| compound | symmetry | method | result |
|---|---|---|---|
| MgSi2B12 | Cm | the study of doping limits (r²SCAN, against HSE06's band edges) | n-type doping limit below the CBM 0.91 eV; p-type dopability limit above the valence band edge 0.35 eV; minimum of the electron and hole doping limits 0.35 eV |
| beta-Si3N4 | - | the study of doping limits (r²SCAN, against HSE06's band edges) | n-type doping limit below the CBM 0.48 eV; p-type dopability limit above the valence band edge -0.98 eV |
| In5As3P2 | Cmc2_1 | the study of doping limits (r²SCAN, against HSE06's band edges) | n-type doping limit below the CBM -1.06 eV; p-type dopability limit above the valence band edge -0.61 eV |
| ScS2 | C2/m | the study of doping limits (r²SCAN, against HSE06's band edges) | n-type doping limit below the CBM 0.23 eV |
| Hg2Al2S5 | C2 | the study of doping limits (r²SCAN, against HSE06's band edges) | n-type doping limit below the CBM 0.35 eV |
| Ag2HgSnTe2S2 | C2 | the study of doping limits (r²SCAN+rVV10, against HSE06's band edges) | n-type doping limit below the CBM -0.09 eV; p-type dopability limit above the valence band edge 0.20 eV |
| Bi2Ge2O7 | Fd-3m | the study of doping limits (r²SCAN, against HSE06's band edges) | n-type doping limit below the CBM 1.62 eV |
| InSiSe3 | P-31m | the study of doping limits (r²SCAN+rVV10, against HSE06's band edges) | n-type doping limit below the CBM -0.45 eV |
| NdHfSbO6 | P312 | the study of doping limits (r²SCAN, against HSE06's band edges) | n-type doping limit below the CBM 1.50 eV; p-type dopability limit above the valence band edge 2.87 eV |
| CuAlMo2O8 | P-1 | the study of doping limits (r²SCAN, against HSE06's band edges) | n-type doping limit below the CBM 1.59 eV |
| Mg10Sb2Te7 | I-4m2 | the study of doping limits (r²SCAN+rVV10, against HSE06's band edges) | n-type doping limit below the CBM 0.34 eV; p-type dopability limit above the valence band edge 0.32 eV; minimum of the electron and hole doping limits 0.32 eV |
| CdZnGe2As4 | I-4 | the study of doping limits (r²SCAN, against HSE06's band edges) | n-type doping limit below the CBM -0.24 eV; p-type dopability limit above the valence band edge -0.11 eV |
| Hf2ZrSe6 | P-31m | the study of doping limits (r²SCAN+rVV10, against HSE06's band edges) | n-type doping limit below the CBM -0.81 eV; p-type dopability limit above the valence band edge -0.03 eV |
| K2Sn2O3 | C2/m | the study of doping limits (r²SCAN+rVV10, against HSE06's band edges) | n-type doping limit below the CBM -0.08 eV; p-type dopability limit above the valence band edge -0.86 eV |
| 2H-BaNiO3 | P6_3/mmc | the study of doping limits (r²SCAN, against HSE06's band edges) | n-type doping limit below the CBM -0.23 eV |
| Sc4Se5S | C2/m | the study of doping limits (r²SCAN, against HSE06's band edges) | n-type doping limit below the CBM -0.88 eV; p-type dopability limit above the valence band edge 0.24 eV |